Simulation summary

## Cu_Ta at the (101̄2) twin boundary of WC-type TaN, substitutional at the most compressed Ta site, one solute per 0.69 nm²
DFT (r2SCAN) results
remark: not checked against measurements
segregation energy relative to a substitutional site in bulk TaN (negative = favorable segregation): -0.11 eV